Calculated properties

Q: What does PBEsol give for Ga migration by the vacancy mechanism in zinc-blende AlAs [F-43m] (path: the lowest for long-range travel, on Al's site, paired with a vacancy of Al, charge -3) (remark: not checked against measurements)?
A: The diffusion barrier is 1.67 eV.

Task: estimate the HSE06-D3(BJ)//r2SCAN+rVV10 result for the reaction SiH2(g) + H* → SiH3* (insertion in a surface bond) at a surface Si atom on H-covered 3C-SiC(001)(2×1) (periodic surface cell, 1.52 nm²) (remark: not checked against measurements; a structure isn't fully relaxed).
Answer: reactant adsorption energy (negative if bound) -1.21 eV and energy change on going from the separated reactants to the product -2.80 eV